DFT results

According to r2SCAN, LaFe2In (Pmma) has an average net Bader charge per La atom of 1.29 e, an average net Bader charge per Fe atom of -0.29 e and an average net Bader charge per In atom of -0.72 e. At the r2SCAN level, PdRhZr₆ (R-3) shows an average net Bader charge per Zr atom of 0.74 e, an average net Bader charge per Rh atom of -2.32 e and an average net Bader charge per Pd atom of -2.10 e. According to r2SCAN, Pd₂AgKF₈ (P2/m) has an average net Bader charge per K atom of 0.90 e, an average net Bader charge per Ag atom of 0.94 e, an average net Bader charge per Pd atom of 1.58 e and an average net Bader charge per F atom of -0.63 e. According to r2SCAN, InPt₂Y₅ (I4/mcm) has an average net Bader charge per Y atom of 1.47 e, an average net Bader charge per Pt atom of -2.45 e and an average net Bader charge per In atom of -2.40 e. According to r²SCAN+U, ZnFeVO4 (C2/m) has an average net Bader charge per Zn atom of 1.35 e, an average net Bader charge per Fe atom of 1.89 e, an average net Bader charge per V atom of 1.96 e and an average net Bader charge per O atom of -1.30 e. At the r2SCAN level, NiSmP (P6₃/mmc) shows an average net Bader charge per Sm atom of 1.63 e, an average net Bader charge per Ni atom of -0.41 e and an average net Bader charge per P atom of -1.21 e. At the r²SCAN+U level, elpasolite CeNaCs₂F₆ shows an average net Bader charge per Cs atom of 0.91 e, an average net Bader charge per Na atom of 0.91 e, an average net Bader charge per Ce atom of 2.27 e and an average net Bader charge per F atom of -0.83 e. According to r²SCAN+rVV10, SnAgK₂Br₆ (I4/m) has an average net Bader charge per K atom of 0.88 e, an average net Bader charge per Ag atom of 0.56 e, an average net Bader charge per Sn atom of 1.39 e and an average net Bader charge per Br atom of -0.62 e. At the r2SCAN level, orthorhombic iridium monosilicide shows an average net Bader charge per Ir atom of -1.30 e and an average net Bader charge per Si atom of 1.30 e. At the r²SCAN+rVV10 level, Bi₃La (Pm-3m) shows an average net Bader charge per La atom of 1.45 e and an average net Bader charge per Bi atom of -0.48 e. According to r2SCAN, Fr₂SiO₄H₂ (P-1) has an average net Bader charge per Fr atom of 0.88 e, an average net Bader charge per H atom of 0.63 e, an average net Bader charge per Si atom of 3.29 e and an average net Bader charge per O atom of -1.58 e. At the r2SCAN level, SnPdMg₄ (C2/c) shows an average net Bader charge per Mg atom of 1.42 e, an average net Bader charge per Pd atom of -2.91 e and an average net Bader charge per Sn atom of -2.77 e. At the r2SCAN level, LiAgAl (P3m1) shows an average net Bader charge per Li atom of 0.85 e, an average net Bader charge per Ag atom of -1.60 e and an average net Bader charge per Al atom of 0.75 e. According to r2SCAN, Ti2Pd (Cmcm) has an average net Bader charge per Ti atom of 0.62 e and an average net Bader charge per Pd atom of -1.24 e. According to r²SCAN+rVV10, antimony(III) oxide (Fd-3m) has an average net Bader charge per Sb atom of 1.97 e and an average net Bader charge per O atom of -1.31 e. At the r2SCAN level, MnZrC (P-62m) shows an average net Bader charge per Zr atom of 1.55 e, an average net Bader charge per Mn atom of 0.25 e and an average net Bader charge per C atom of -1.81 e. According to r²SCAN+rVV10, OsBr6F2 (P21/c) has an average net Bader charge per Os atom of 1.62 e, an average net Bader charge per Br atom of -0.07 e and an average net Bader charge per F atom of -0.61 e. At the r2SCAN level, ZnSc₃N (Cmcm) shows an average net Bader charge per Sc atom of 1.37 e, an average net Bader charge per Zn atom of -2.08 e and an average net Bader charge per N atom of -2.04 e. According to r2SCAN, VNi15Sn4 (P4/mmm) has an average net Bader charge per V atom of 1.16 e, an average net Bader charge per Ni atom of -0.23 e and an average net Bader charge per Sn atom of 0.57 e. At the r²SCAN+rVV10 level, GdTl₃S₃ (P2₁/m) shows an average net Bader charge per Tl atom of 0.53 e, an average net Bader charge per Gd atom of 1.91 e and an average net Bader charge per S atom of -1.17 e. At the r²SCAN+rVV10 level, C₅H₇BrO₂ (P2₁2₁2₁) shows an average net Bader charge per C atom of 0.39 e, an average net Bader charge per H atom of 0.07 e, an average net Bader charge per O atom of -1.16 e and an average net Bader charge per Br atom of -0.13 e. According to r2SCAN, IrMnZr₂ (P4/mmm) has an average net Bader charge per Zr atom of 1.38 e, an average net Bader charge per Mn atom of -0.65 e and an average net Bader charge per Ir atom of -2.11 e. According to r²SCAN+U, Cs2V2O5 (C2/m) has an average net Bader charge per Cs atom of 0.85 e, an average net Bader charge per V atom of 2.10 e and an average net Bader charge per O atom of -1.18 e. According to r²SCAN+U, MgCoSi2O6 (C2/c) has an average net Bader charge per Mg atom of 1.77 e, an average net Bader charge per Co atom of 1.46 e, an average net Bader charge per Si atom of 3.33 e and an average net Bader charge per O atom of -1.65 e. At the r2SCAN level, Ni₂CeSb₂ (P4/nmm) shows an average net Bader charge per Ce atom of 1.52 e, an average net Bader charge per Ni atom of -0.41 e and an average net Bader charge per Sb atom of -0.34 e. According to r2SCAN, AlCrPt₂ (P4/mmm) has an average net Bader charge per Pt atom of -1.48 e, an average net Bader charge per Cr atom of 0.99 e and an average net Bader charge per Al atom of 1.97 e. At the r²SCAN+U level, PuSr₂KO₅ (Immm) shows an average net Bader charge per K atom of 0.86 e, an average net Bader charge per Sr atom of 1.59 e, an average net Bader charge per Pu atom of 2.54 e and an average net Bader charge per O atom of -1.31 e. At the r2SCAN level, Zn₃Mg₂Ca₄ (C2/m) shows an average net Bader charge per Ca atom of 1.21 e, an average net Bader charge per Mg atom of 0.34 e and an average net Bader charge per Zn atom of -1.85 e. At the r2SCAN level, CeCoC2 (Cc) shows an average net Bader charge per Ce atom of 1.68 e, an average net Bader charge per Co atom of 0.18 e and an average net Bader charge per C atom of -0.93 e. According to r²SCAN+rVV10, C22H28Br2N4O2PtS2 (P-1) has an average net Bader charge per Br atom of -0.43 e. At the r²SCAN+rVV10 level, Tc₃CsSe₄Br₂ (P2₁/c) shows an average net Bader charge per Cs atom of 0.85 e, an average net Bader charge per Tc atom of 0.72 e, an average net Bader charge per Se atom of -0.47 e and an average net Bader charge per Br atom of -0.57 e. According to r2SCAN, Ca2Au4AlSi3 (P-4m2) has an average net Bader charge per Ca atom of 1.44 e, an average net Bader charge per Au atom of -1.45 e, an average net Bader charge per Al atom of 1.81 e and an average net Bader charge per Si atom of 0.36 e.